Computed values

AgCo3Ir2 in P3m1 was studied in DFT-PBEsol, where its net magnetic moment equals 0.98 μB/atom.
Within mBEEF, W3VSe6Te2 in P-6m2 is found to have a net magnetic moment of 0.08 μB/atom.
AlW3Nb3Ti in R3 (ε_[11-20] = +1.5%, uniaxial) was studied in r2SCAN-L, where its computed band gap equals 0.00 eV.
Within WC, Cr2PbSrO8 in I-4m2 (remark: doubtful: it includes the strain energy of another functional's geometry) is found to have a formation energy of -2.06 eV/atom.